Computed values

Calculations on a polar o-phase (Pca21) ZrO2 (011) film with 4 layers of metal ions and vacuum on both sides (c as the polar axis, unpassivated, surface polarity assigned as cleaved) with r²SCAN on r²SCAN+rVV10 geometries (remark: not checked against measurements; the film left that phase as it relaxed, and what it became depends on the search) yield a surface excess energy per unit area relative to the parent crystal, averaged over both sides of 1.184 J/m^2, an E − E(bulk monoclinic P21/c) of 749.1 meV per cation and a difference in vacuum energy level, positively poled face minus negatively poled face of 0.00 eV.

With r²SCAN on r²SCAN+rVV10 geometries, we obtain for a polar o-phase (Pca21) Hf0.5Zr0.5O2 (001) film with 2 layers of metal ions and vacuum on both sides (alternating hafnium and zirconium planes, polar c axis, lattice relaxed in the film plane, areas taken as cut, both faces bare and named by the polarization as cut) (remark: not checked against measurements; the film left that phase as it relaxed, and what it became depends on the search) a surface excess energy per unit area relative to the parent crystal, averaged over both sides of 0.797 J/m^2, an E − E(bulk monoclinic P21/c) of 712.9 meV per cation and a difference in vacuum energy level, positively poled face minus negatively poled face of 0.00 eV.

With r²SCAN on r²SCAN+rVV10 geometries, we obtain for a polar o-phase (Pca21) HfO2 (101) film with 8 layers of metal ions and vacuum on both sides (polar direction [001], 1×2 periodicity, OH⁻/H⁺ adsorbed on the positive/negative surface, 3 of each ion per 73 Å² cell) (remark: not checked against measurements; includes the effect of the field from its faces' net charge) a slab energy in excess of the bulk crystal and free H2O at 0 K, divided by the total area of both surfaces of 1.213 J/m^2, a formation energy relative to monoclinic P21/c bulk and gas-phase H2O at 0 K of 406.1 meV per cation and a ΔE_rxn per pair of charges added to the faces (clean-slab reference, H2O consumed, exothermic if negative) of -2.682 eV.